Simulation summary

crystal & space group & case & functional & calculated band gap [eV] \\
\hline
GeSbTe3 & R3m, no. 160 & two-dimensional crystal, 3 layers & LDA & 0.00 \\
Ti5Pd3 & P4/mmm & (110) surface, 6.1 Å film & N12 & 0.00 \\
intermetallic CoSn4 & I41/acd, no. 142 & (110)-oriented surface, 6.5 Å film & HSE12 & 0.00 \\
intermetallic ScAuZnAl & F-43m, no. 216 & (110)-oriented surface, 4.5 Å film & HSE06 & 0.00 \\
lanthanum platinum nitride (La2PtN2) & I4/mmm, no. 139 & (110)-oriented surface, 10.5 Å film & HSE06 & 0.39 \\
intermetallic Fe3W & Pm-3m, no. 221 & - & r2SCAN & 0.00 \\
TlOCl & Pmmn & sheet, 1 layer & HSEsol & 2.22 \\
Mg3Se2S & Cm, no. 8 & - & HSE06 & 3.70 \\